Computed values

DFT (r2SCAN) predicts that interstitial H in ZrSiO4 (I41/amd) (in the lowest form on its migration path) (remark: not checked against measurements) has a minimum eigenvalue of the elastic dipole tensor P(q = -1), electron chemical potential at the VBM (positive for a defect that expands the host) of -2.6 eV, a middle principal elastic dipole moment at charge -1, Fermi level at VBM (sign convention: positive expands the crystal) of 4.2 eV and a largest principal value of the elastic dipole tensor in charge state -1 with the Fermi level at the VBM (positive for lattice expansion) of 13.5 eV.
DFT-PBEsol gives the P adatom on the (0001) surface of Ru (P63/mmc) (unreconstructed, with the A step (close-packed, with a square microfacet), on the vicinal (01-19) surface with terraces 10.5 Å wide on average, between A and B steps in turn, one P per 8.1 Å of step, with P at the step, bonded to 2 Ru of the step's foot, 2 Ru of the step's edge and 1 Ru of the terrace) a height relative to the unrelaxed step edge of -0.35 Å, an in-plane offset Δx from the unrelaxed step edge in the step-down direction of 2.02 Å and a minimum P-Ru distance of 2.34 Å.
rev-vdW-DF2 gives Hf in place of one Si atom in the top plane of the Si-terminated C49-TiSi2(021) surface (axes a < c < b) (remark: the real surface would probably be partly covered by its own adatoms; metastable, as the impurity lies lower away from the site) a height of the hafnium atom over the uppermost atoms of the pristine surface of 0.36 Å, a deviation of the hafnium atom from the regular lattice position of 0.56 Å, a minimum Hf–Si interatomic distance of 2.62 Å, a minimum Hf–Ti interatomic distance of 2.80 Å, an AIM atomic charge q_Hf of 0.60 e and a maximum relaxation distance of any host atom of 0.20 Å.
DFT (r2SCAN) gives a Te-for-O substitution (Te(O)) in bixbyite In2O3 (net spin 1 μB at charge +3 and 0 μB at charge +2, in a metastable form at charge +2) (remark: it has rearranged away from the named sites; one charge is never the lowest (negative U); the host also self-traps holes; from an extrapolated curve; such barriers missed their lab check, and real ones can be far lower) an Eb,p (classical, CC diagram, q = +2 before capture) of 0.00 eV and an activation barrier for capture of a hole at charge +2, Marcus model of 0.01 eV.
r2SCAN on r2SCAN+rVV10 geometries predicts that a surface O atom (bonded to Si, and to V of the adsorbate; 0.3 Å below the adsorbate-free surface's top heavy atom) beside the adsorbed product of the step O-VO(OiPr)2* + H → O-VO(OiPr)* + iPrOH (earlier: VO(OiPr)3 binds at O-H and loses OiPr as iPrOH) on α-cristobalite SiO2(101) slab with single (Q3) silanols at a coverage of 4.9 nm⁻² (coverage 0.61 per nm²) (remark: the product may have lower forms) has a Q_Bader of O (ground state) of -1.45 e and a q_Bader(O) with the core hole (hole charge included) of -0.83 e.
CCSD(T)//ωB97X-D3(BJ) predicts that the homogeneous gas reaction SiH(CH3)3 + CF3 → SiH(CH2)(CH3)2 + CHF3 (abstraction route) (remark: the same calculation in ωB97M-V missed its lab check on activation energies) has an enthalpy of the doublet transition state relative to the separated reactants at 298 K of 36.4 kJ/mol.
DFT (r2SCAN) gives a Ga atom (bonded to 5 O; to 4 O without the defect; 3.98 Å from the defect) at an O vacancy with one H 3.5 Å away (charge -1; as H on metal; the missing O was bonded to 1 In and 3 Zn; the metals nearest to the vacant site are In at 1.6 Å, In at 1.8 Å, Zn at 2.0 Å, Zn at 3.6 Å and In at 3.9 Å) in amorphous InGaZnO4 (cooled at 270 K/ps) (remark: not checked against measurements; a learned potential made the glass; metals trap two of the electrons, and in HSE06 such forms are almost never as stable as charge +1; includes a lasting rearrangement of the glass; without the cell's charged background, about 0.2 eV higher per unit of positive charge; with the core hole its sign may differ) a Ga 1s binding energy shift in the initial-state approximation, relative to the Ga mean in the pristine film of 0.40 eV and a Ga 1s binding energy shift without final-state effects, relative to the same atom in the absence of the defect of -0.28 eV.
PBEsol on HSE06 geometries predicts that Si on Hf's site next to a vacancy of O in HfO2 (Pca21) (charge -3, spin 1/2, on the O site with 3 Hf at a mean 2.10 Å, about C1 symmetry, nucleus: Si with 2 O at 1.76 to 1.79 Å and 2 Hf at 2.59 to 2.83 Å, part of the defect and with the most spin) (remark: the electron may be partly the host's own) has a spin density integrated over the atom's Voronoi cell of 0.249 electrons.
PBEsol on HSE06 geometries gives the vacancy-P pair (V(Si)–P(Si)) in 3C-SiC (F-43m) (3C polytype, charge 0, spin 3/2, about Cs symmetry, nucleus: Si with 4 C at 1.83 to 1.92 Å, 4.91 Å from the atom with the most spin, mean of 2 alike) a spin density integrated over the atom's Voronoi cell of 0.013 electrons.
RPBE on rescaled rev-vdW-DF2 geometries predicts that one S atom filling a single Ni vacancy 0.1 Å beneath the Ni/Si-terminated (010) facet of NiSi (axes b < a < c, S relaxes off the site) (remark: the same calculation in rev-vdW-DF2 missed its lab check on pure metals; metastable, as the impurity lies lower away from the site) has a substitution energy with S referenced to gas-phase H2S minus H2 and Ni to ferromagnetic bulk Ni of -0.02 eV and a seg. energy (ref. like site at depth 5.0 Å, negative favors this site) of -3.64 eV.
ωB97X-D3(BJ) gives gaseous Mg(OH)(hfac)⁻ (doublet, anion of: (hexafluoroacetylacetonato)(hydroxo)magnesium) a shortest center-to-ligand Mg-O distance of 1.843 Å, a longest centre–ligand distance r_max(Mg–O) of 1.912 Å, a minimum bond angle θ(O–Mg–O) of 100 degrees and a maximum O–Mg–O valence angle of 131 degrees.
RPBE//rev-vdW-DF2 predicts that the reaction RuCp2* → Ru(Cp)* + (Cp)* on Al-terminated RuAl(100) precovered with 16.1 H per nm² (1.61 nm² cell) (remark: the saddle is mainly another motion than the bond's breaking) has a barrier height from the adsorbed reactant to the transition state of 1.64 eV.
transition-state theory on ωB97M-V//r2SCAN+rVV10 gives the ligand transfer O* + Hacnac → O-H* + acnac* (acnac = 4-iminopent-2-en-2-olate), which hands acnac to a top Al atom (originally bonded to 3 O) on pristine α-Al2O3(0001) (1.37 nm² cell) (remark: not checked against measurements) a log10 of the unimolecular rate constant in s⁻¹ at 150 °C, adsorbed state to transition state of 8.6, a log10 of the unimolecular rate constant in s⁻¹ at 250 °C, adsorbed state to transition state of 9.4 and a log10 of the unimolecular rate constant in s⁻¹ at 350 °C, adsorbed state to transition state of 10.0.
RPBE//rev-vdW-DF2 predicts that ScCp3 adsorbed on Al/Sc-terminated Al3Sc(111) precovered with 2.5 CH3CH(CH2)CH3 per nm² (2.03 nm² cell) (remark: the same calculation in rev-vdW-DF2 missed its lab check on clean surfaces) has an energy of adsorption (negative = exothermic) of 0.30 eV and a change in adsorption energy relative to the clean surface (positive = weaker binding) of 0.52 eV.
r2SCAN molecular dynamics gives one impact of a neutral 35 eV Ar atom on p(2×2)-reconstructed Si(100) (initially bare, buckled dimers) after an uptake of 10.2 Cl atoms nm⁻² (incident along the normal, aimed at a point 0.1 Å from the middle of the widest gap between the top atoms, on a line that passes 0.29 Å from Cl 1.1 Å below the top and 0.60 Å from Si 3.0 Å below the top, slab at 0 K, at the moment of the greatest force on the projectile) (remark: one trajectory, not a mean) a net force on the projectile of 48.3 eV/Å, a projectile–Cl nearest-neighbor distance of 1.48 Å, a depth of the projectile relative to the highest host atom (positive below, negative above) of -0.12 Å and a projectile KE of 9.92 eV.
PBE0-D3(BJ)//ωB97X-D3(BJ) gives the reactant complex of the gas-phase reaction MoO2(acac)2 + C6H5OH → MoO(OC6H5)(acac)2(OH) (singlet; second reactant: a molecular model of a phenolic hydroxyl; surface modeled: an oxidised carbon mask, or a resist; acac: acetylacetonate) (remark: not checked against measurements) an enthalpy relative to the separated reactants at 298 K of -52.8 kJ/mol.